Simulation summary

Compound & Symmetry & Theory & Result \\
\hline
Al4CON2 & I-42m, #121 & r2SCAN meta-GGA & hydrostatic pressure coefficient of the energy gap 0.4 meV/GPa; calculated volumetric deformation potential of the energy gap -0.07 eV; calculated V(∂Eg^dir/∂V) -0.26 eV; bulk modulus of elasticity 188 GPa \\
CaBi2HfO6 & R3 & r2SCAN meta-GGA & K0 70 GPa \\